At the PBEsol with the coupling to phonons level, L11 NiCu (R-3m) shows a Sommerfeld coefficient γ of 3.94 mJ/(mol K²).
At the PBEsol with the coupling to phonons level, Ba2O9Ta5 (P4/mmm) shows a Sommerfeld coefficient γ of 6.04 mJ/(mol K²).
At the PBEsol with the coupling to phonons level, C3Cr2Nb2 (C2/m) shows a Sommerfeld coefficient γ of 12.70 mJ/(mol K²).